Calculated properties

the reaction Mo(CH2CHCH2)Cp(CO)2* + O* → Mo(cyclo[CCHCHCHCH])(CH2CHCH2)(CO)2* + OH* on Mo(110) precovered with 4.6 O per nm², 1.75 nm² cell by RPBE//rev-vdW-DF2 (remark: the barrier may be too high, as the path starts above the reactants' lowest state; the clean surface's cell may differ in width) → energy of the transition state less that on the clean surface, both relative to the gas 1.46 eV
rearranged amorphous Si<sub>3</sub>N<sub>4</sub> with F and NH, one impact of a neutral 50 eV Ar atom, impact at θ<sub>i</sub> = 30°, aimed 0.63 Å off N lying 1.0 Å below the top and 1.27 Å off H lying 0.8 Å below the top, slab held at 0 K, depths counted downward from the highest host atom, negative above it by r2SCAN molecular dynamics (remark: one trajectory, not a mean; a learned potential made the glass) → distance from the projectile to its nearest atom (at 24.2 fs) 1.56 Å, distance from the projectile to its nearest atom (at 28 fs) 1.77 Å, distance from the projectile to its nearest atom (at 51.1 fs) 2.44 Å, distance from the projectile to its nearest atom (at 89.9 fs) 2.46 Å, distance from the projectile to its nearest atom (at 110.1 fs) 2.59 Å, distance from the projectile to its nearest atom (at 146.5 fs) 3.29 Å
a Ga vacancy near the interface of Al2SiO5 on GaN(0001), 4.1 Å into the GaN from interface 2, the N face, (000-1), of GaN against Al2SiO5, at a site bonded to 4 N by HISS (remark: one site in one model; the defect moves or rebonds away from this site; includes a wider rearrangement of the stack; not converged with the cell's size; an unsure charge correction; the same calculation in HSE06 missed its lab check) → effective correlation energy U (charge +3) 0.14 eV
gaseous Fe(dmbd)(CO)2, name: dicarbonyl(2,3-dimethylbutadiene)iron by G0W0@ωB97X-D3(BJ)//ωB97X-D3(BJ) (remark: not checked against measurements; a ground state's spin is unsure) → binding energy of occupied level 7 (counted from the highest, with levels of like energy grouped) 9.1 eV, binding energy of occupied level 8 (counted from the highest, with levels of like energy grouped) 9.2 eV, binding energy of occupied level 9 (counted from the highest, with levels of like energy grouped) 10.1 eV, binding energy of occupied level 10 (counted from the highest, with levels of like energy grouped) 10.9 eV, binding energy of occupied level 11 (counted from the highest, with levels of like energy grouped) 11.1 eV, binding energy of occupied level 12 (counted from the highest, with levels of like energy grouped) 12.5 eV
gaseous AlCl2(StBu), name: (tert-butanethiolato)dichloroaluminium by G0W0@ωB97X-D3(BJ)//ωB97X-D3(BJ) (remark: not checked against measurements) → binding energy of occupied level 8 (counted from the highest, with levels of like energy grouped) 12.8 eV, binding energy of occupied level 9 (counted from the highest, with levels of like energy grouped) 13.5 eV, binding energy of occupied level 10 (counted from the highest, with levels of like energy grouped) 13.6 eV, binding energy of occupied level 11 (counted from the highest, with levels of like energy grouped) 14.3 eV, binding energy of occupied level 12 (counted from the highest, with levels of like energy grouped) 15.0 eV, binding energy of occupied level 13 (counted from the highest, with levels of like energy grouped) 15.7 eV
an extra Ar atom in amorphous MoN, in one cell, at the most stable site, with nearby atoms N 2.45, N 2.64, Mo 2.68, N 2.71, Mo 2.72, N 2.79, Mo 3.03, Mo 3.08, Mo 3.14, Mo 3.35, Mo 3.37, Mo 3.42 Å away, without zero-point energy by PBEsol on rescaled r2SCAN geometries (remark: not checked against measurements; a site's energy may be too low, if the glass itself settled; a most stable site has a host atom moved to another place, and a lower one may have been missed; a learned potential made the glass) → solution energy at the most stable site (per atom, from Ar gas) 4.02 eV
TS geometry for migration of atomic nitrogen into Nb(110), N areal density 1.6 nm⁻², path endpoints: lowest-energy sites on the surface and up to 2.15 Å below it by rev-vdW-DF2 → vibrational frequency of N in the fixed host (lower of two modes across the path) 415 cm⁻¹, vibrational frequency of N in the fixed host (higher of two modes across the path) 639 cm⁻¹
gaseous FeO, name: iron monoxide by B2GP-PLYP-D3(BJ)//ωB97X-D3(BJ) (remark: this method's mean absolute error is over its lab check's limit) → adiabatic electron affinity 1.89 eV
Dy2O3 [Ia-3], Ce on Dy's site, on the 8a site with 6 O neighbours at a mean 2.28 Å by r2SCAN with HSE06 band edges (remark: less sure for a partly filled d or f shell; a charge may not be stable; the host's gap may be too narrow; not checked against measurements) → transition level above valence band (0/-1) 5.34 eV, transition level below conduction band (0/-1) 0.11 eV
wurtzite GaN co-doped with Mg (16.7% of cation sites) and Hf (16.7% of cation sites), (0001) film, +2% biaxial strain, Ga<sub>32</sub>Mg<sub>8</sub>Hf<sub>8</sub>N<sub>48</sub> SQS cell, homogeneous polarization switching via the h-BN-like structure by DFT (PBEsol) (remark: the same calculation in r2SCAN+rVV10 missed its lab check; real films switch at far lower fields) → intrinsic coercive field from the path's steepest slope (forward) 19.5 MV/cm, intrinsic coercive field from the path's steepest slope (backward) 19.6 MV/cm
cubic ZrN (zirconium nitride) [Fm-3m, cubic], triaxial tension, σ<sub>1</sub> = σ<sub>2</sub> = σ<sub>3</sub> by DFT (r2SCAN) → distance between the Zr-N neighbours that the load stretches most (at 0% mean linear strain) 2.293 Å, distance between the Zr-N neighbours that the load stretches most (at 0.8% mean linear strain) 2.311 Å, distance between the Zr-N neighbours that the load stretches most (at 2% mean linear strain) 2.339 Å, distance between the Zr-N neighbours that the load stretches most (at 4% mean linear strain) 2.385 Å, distance between the Zr-N neighbours that the load stretches most (at 6% mean linear strain) 2.431 Å
reaction Al(C2H5)3* → Al(C2H5)2* + C2H5* on Al-terminated γ-TiAl(110) precovered with 7.3 Br per nm², periodic surface cell of 1.37 square nanometres by rev-vdW-DF2 (remark: this method missed its lab check on clean surfaces' barriers; the layer has a lower arrangement that the search missed; the saddle has no imaginary mode on a rigid slab; the surface itself rearranges; may include a further rebuilding of the surface; the saddle is mainly another motion than the bond's breaking; the clean surface's value is doubtful; it binds differently on the clean surface) → energy of the transition state less that on the clean surface, both relative to the gas 0.22 eV
4H-SiC [P6<sub>3</sub>mc, hexagonal], C vacancy complexed with a Ge-on-Si substitution, 4H polytype, charge -2, on the C site with 4 Si at 1.89 Å and the Si site with 4 C at 1.89 to 1.90 Å, atom: Si with 3 C at 2.05 to 2.14 Å, 2 Si at 2.47 Å and 1 Ge at 2.55 Å, 1.3 Å from the defect by PBEsol ΔSCF on r2SCAN geometries (remark: such values missed their lab check; the frozen core may make Si's shifts 10 to 20% too large) → core-level Si 2p binding-energy shift (relative to the same site in the perfect crystal) -1.20 eV, core-level Si 2p binding-energy shift (relative to the mean over Si's sites in the perfect crystal) -1.17 eV
initially clean monoclinic WO<sub>3</sub>(001) with 3.7 HF per nm² adsorbed, in-plane supercell area: 1.08 nm2 by r2SCAN+rVV10 → mean Bader charge (added F bonded to 1 W) -0.65 e, mean F-W bond length (added F bonded to 1 W) 1.888 Å
stibnite Sb<sub>2</sub>S<sub>3</sub>, Ru interstitial by hybrid DFT (HSE06) (remark: a lower state may be missing; a charge may not be stable; this method missed its lab check) → highest stable charge 6 e
adsorbate-free Ta(110) surface, ordered monolayer of the carboxylic acid C13H10O2 (R-COOH → RCOO* + ½ H2, R = biphenyl-4-yl), 5.21 × 10¹⁴ molecules/cm², 2 per cell by rev-vdW-DF2 (remark: not checked against measurements) → work function of the uncoated surface 5.02 eV
Si<sub>0.5</sub>Ge<sub>0.5</sub>(100)-(2×1):H surface (one H on each dimer atom) with 6.5 O per nm² then adsorbed, in-plane supercell area: 1.23 nm2 by r2SCAN+rVV10 (remark: a rebuilt layer, which a real surface needn't reach; one random arrangement of the alloy) → mean Bader charge after the modification (surface Ge bonded to 1 O of the added atoms) 0.52 e
germanium (100) surface, initially bare with p(2×2) buckled dimers, with 7.8 × 10¹⁴ I atoms/cm² adsorbed, reaction 1/2 I2(g) → I(surface), in-plane supercell area: 1.28 nm2 by RPBE//r2SCAN+rVV10 (remark: r2SCAN+rVV10 missed its lab check on metals; a rebuilt layer, which a real surface needn't reach) → mean reaction energy (from zero up to this coverage) -0.73 eV, mean reaction energy (from 6.2 per nm² up to this coverage) 0.21 eV
diamond (C), substitutional Y, charge +2, spin 3/2, about C3v symmetry, nucleus: Y with 12 C at 2.00 to 2.61 Å, part of the defect, 2.0 Å from the atom with the most spin by r2SCAN on HSE06 geometries (remark: hardly checked against measurements for such a metal; the ground state is unsure; the orbital term is left out, and may be large; the isotropic part lacks core polarization) → isotropic ⁸⁹Y hyperfine coupling a -194 MHz, axial ⁸⁹Y hyperfine coupling b (A∥ = a + 2b) 4.06 MHz
polar orthorhombic HfO<sub>2</sub> [Pca2<sub>1</sub>, orthorhombic], La-on-Hf substitution complexed with a F-on-O substitution, charge +1, spin 1/2, on the O site with 3 Hf at a mean 2.10 Å, about C1 symmetry, nucleus: La with 7 O at 2.29 to 2.97 Å and 1 F at 2.46 Å, part of the defect, 2.31 Å from the atom with the most spin by PBEsol on HSE06 geometries (remark: a lower, rearranged state exists; the electron may be partly the host's own; the isotropic part lacks core polarization) → isotropic ¹³⁹La hyperfine coupling a 58.5 MHz, axial ¹³⁹La hyperfine coupling b (A∥ = a + 2b) 54.5 MHz
amorphous In-Ga-Zn-O (In:Ga:Zn = 1:3:2), O atom (neighbours Ga at 1.92 Å (which has 4 O), Ga at 1.94 Å (4 O), Zn at 2.01 Å (3 O), Zn at 2.07 Å (4 O); 3.51 Å from the defect) at an O vacancy holding one H (charge +1; as H on metal; the missing O was bonded to 1 Ga and 3 Zn; nearest metals Zn at 1.9 Å, Zn at 1.9 Å, Ga at 2.4 Å, Zn at 3.0 Å and Ga at 3.4 Å) by LAK ΔSCF on r2SCAN geometries (remark: not checked against measurements; a learned potential made the glass; without the cell's charged background, about 0.2 eV higher per unit of positive charge) → core-level O 1s binding-energy shift (relative to its element's mean in the defect-free film) 0.88 eV
3.12 cat.% La + 3.12 cat.% Sc co-doped tetragonal ZrO<sub>2</sub> (P42/nmc) with compensating O vacancies on 1.56% of O sites, 0 GPa, Zr<sub>30</sub>LaScO<sub>63</sub> quasirandom supercell, single configuration by HSE06 on r2SCAN+rVV10 geometries (remark: not checked against measurements) → highest filled level relative to the polar Pca21 phase's (aligned at the anions) -0.08 eV, lowest empty level relative to the polar Pca21 phase's (aligned at the anions) 0.63 eV
tetragonal TiAlN<sub>2</sub> (titanium aluminum nitride) [I4<sub>1</sub>/amd, tetragonal], Cl interstitial, another low-energy site, Cl kicks out an N and takes its site, Cl next to 3 Al, 3 Ti and 5 N, host N displaced off lattice sites, 0.10 Å from the nearest ideal N site by DFT (r2SCAN) → vibrational energy ħω of Cl in the fixed host (lowest of three modes) 35 meV, vibrational energy ħω of Cl in the fixed host (middle of three modes) 43 meV, vibrational energy ħω of Cl in the fixed host (highest of three modes) 53 meV
single layer of MoS<sub>2</sub>, modified by S→Cl substitution at 1.4 per nm², recoil ejection of MoCl from the surface, 15.32 eV recoil along the outward surface normal applied to MoCl as a unit, bridging ligands included, 5 Mo-S and 2 Cl-Mo surface bonds, Mo 1.77 Å beneath the topmost atom, 1.40 nm² supercell, T = 0 K, single MD trajectory by r2SCAN molecular dynamics → rise of the MoCl (at 12.62 fs) 0.57 Å, rise of the MoCl (at 24.62 fs) 1.02 Å, rise of the MoCl (at 42.08 fs) 1.56 Å, rise of the MoCl (at 60.36 fs) 2.07 Å, rise of the MoCl (at 78.56 fs) 2.57 Å, rise of the MoCl (at 96.86 fs) 3.03 Å